{"compound": "eta-AuSn4", "space_group": "Ccce", "system": "uniaxial strain ∥ [100]: +1.5%", "method": "r²SCAN", "longest distance from Au to its first shell of neighbours [Å]": 2.902, "mean transverse strain [%]": -0.551}